1. baddeleyite-type hafnium dioxide, nearest-neighbor Sc_Hf–Ti_Hf pair, charge 0, spin 1/2, about C1 symmetry, nucleus: Hf with 7 O at 2.03 to 2.22 Å, 2.15 Å from the atom with the most spin: DD-PBE0 on HSE06 geometries (remark: a lower, rearranged state exists; the isotropic part lacks core polarization) ¹⁷⁷Hf isotropic hyperfine parameter a_iso -17.4 MHz, dipolar ¹⁷⁷Hf hyperfine coupling constant T (A∥ = a_iso + 2T) -0.65 MHz
2. ordered Hf0.5Zr0.5O2 (Pc, No. 7), Y_Zr, polar orthorhombic phase, Hf and Zr in alternate (001) planes, charge 0, spin 1/2, about C1 symmetry, nucleus: Hf with 7 O at 2.05 to 2.21 Å, 2.16 Å from the atom with the most spin: HSE06 (remark: a lower, rearranged state exists; the isotropic part lacks core polarization) ¹⁷⁷Hf isotropic hyperfine parameter a_iso -20.7 MHz, dipolar ¹⁷⁷Hf hyperfine coupling constant T (A∥ = a_iso + 2T) 0.70 MHz